{"formula": "ScAu3O6", "sg": "P-1", "xc": "SevenNet-0+D3(BJ) (machine-learned potential)", "G_Hill [GPa]": 32.73, "E_VRH [GPa]": 87.15, "Poisson's ratio (Hill)": 0.331}
{"formula": "Cu3SbSe4", "sg": "I-42m", "case": "Te substituting for Sb, 1 in 4", "xc": "LDA", "density of states N(E) averaged over approximately EF ± 0.4 eV [states/eV per atom]": 0.399}
{"formula": "HfZrCS", "sg": "#187", "case": "germanium incorporated on the carbon sublattice (Ge_{C}), 1/8 substitution", "xc": "SOGGA", "remark": "doubtful: it includes the strain energy of another functional's geometry", "substitution energy [eV]": 2.64}
{"formula": "intermetallic Au2Ag12In5", "sg": "#12", "xc": "PBEsol", "shortest nearest-neighbor distance [Å]": 2.748}